DFT results

Crystal & Space group & Case & Theory & Remark & Result \\
\hline
BGaTi & P-6m2, hexagonal & (0001) biaxial strain, ε$_∥$ = +1%, ε$_⊥$ = 0 & r2SCAN & - & wavenumber of the lowest-lying optical phonon at the Brillouin zone centre (negative if imaginary) 95.72 cm-1 \\
BeHgMg$_2$Se$_4$ & R3m, rhombohedral & - & PBEsol & - & wavenumber of the lowest-lying optical phonon at the Brillouin zone centre (negative if imaginary) 21.60 cm-1 \\
rock salt NTi & - & (111) biaxial strain, ε$_∥$ = +2%, ε$_⊥$ = 0 & PBEsol & - & wavenumber of the lowest-lying optical phonon at the Brillouin zone centre (negative if imaginary) 487.5 cm-1 \\
RhV & P4/mmm, tetragonal & - & HSE12 & - & wavenumber of the lowest-lying optical phonon at the Brillouin zone centre (negative if imaginary) 188.9 cm-1 \\
As$_3$GaIn$_5$PSb$_2$ & P1, triclinic & (010) plane strained biaxially by -2.4% & r2SCAN & - & wavenumber of the lowest-lying optical phonon at the Brillouin zone centre (negative if imaginary) 40.27 cm-1 \\
AlAsGa$_4$N$_4$ & I-4m2, tetragonal & external pressure of 5 GPa & r2SCAN & - & wavenumber of the lowest-lying optical phonon at the Brillouin zone centre (negative if imaginary) 76.17 cm-1 \\
MoN$_3$Sc & Ama2, orthorhombic & (100) plane strained biaxially by +3% & HSE06 & - & wavenumber of the lowest-lying optical phonon at the Brillouin zone centre (negative if imaginary) 60.34 cm-1 \\
Ga$_4$O$_7$Sr & C2/c, monoclinic & - & r2SCAN & - & wavenumber of the lowest-lying optical phonon at the Brillouin zone centre (negative if imaginary) 74.47 cm-1; average ε$_∞$ 3.111; n$_{avg}$ (long-wavelength limit, mean over directions) 1.764 \\
NTa$_2$ & P6$_3$/mmc, hexagonal & keeping the Mo$_2$N lattice & PET-MAD-S 1.6 (machine-learned potential) & - & wavenumber of the lowest-lying optical phonon at the Brillouin zone centre (negative if imaginary) 34.29 cm-1 \\
B20 NiSi & - & uniaxial strain ε = +2.4% along [001] & PET-MAD-S 1.6 (machine-learned potential) & - & wavenumber of the lowest-lying optical phonon at the Brillouin zone centre (negative if imaginary) 94.26 cm-1 \\
LiSe$_3$Ta & R3c, rhombohedral & - & r2SCAN+D3(BJ)-ATM & doubtful: the cells may differ in a second way, such as a distortion that only some of them made, so their differences needn't come from the stated change & wavenumber of the lowest-lying optical phonon at the Brillouin zone centre (negative if imaginary) 60.26 cm-1; average ε$_∞$ 15.07 \\
AlLaSn & I4/mmm & - & PBEsol & - & wavenumber of the lowest-lying optical phonon at the Brillouin zone centre (negative if imaginary) 69.24 cm-1; phonon-limited basal-plane resistivity at 300 K 40.81 uOhm cm; c-axis ρ$_e$-ph at 300 K 66.47 uOhm cm; electron-phonon coupling constant λ 0.497; electron mean free path at 300 K 4.975 nm \\